1. interstitial O near the interface of amorphous ZrO2 on amorphous SiO2, 0.4 Å into the amorphous ZrO2 from interface 1, bonded to 1 O + 1 Zr at charge +2, bonded to 1 Si + 1 Zr at charge -2: HSE06 (remark: one site in one model; includes a wider rearrangement of the stack; not converged with the cell's size; this method missed its lab check) ε(+1/0) − E<sub>VBM</sub>, a-ZrO<sub>2</sub> 1.32 eV, (+1/0) charge transition level below the CBM of amorphous ZrO<sub>2</sub> 3.74 eV, ε(+1/0) − E<sub>VBM</sub>, a-SiO<sub>2</sub> 2.09 eV, (+1/0) charge transition level below the CBM of amorphous SiO<sub>2</sub> 5.38 eV, ε(0/-2) − E<sub>VBM</sub>, a-ZrO<sub>2</sub> 1.34 eV, (0/-2) charge transition level below the CBM of amorphous ZrO<sub>2</sub> 3.72 eV